Simulation summary

When Re4Al11 (space group P-1) is calculated with DFT-r2SCAN, the DOS(E<sub>F</sub>) is 0.28 per eV per atom.